DFT results

| compound | system | theory | mean separation of the defect's sodium atom from 3 neighbouring oxygen atoms [angstrom] | mean separation of the defect's fluorine atom from 3 neighbouring zinc atoms [angstrom] |
|---|---|---|---|---|
| ZnO | F dopant on an O site next to a Na dopant on a Zn site, defect charge 0, Cs point symmetry | HSE06 at r2SCAN's lattice | 2.170 | 2.112 |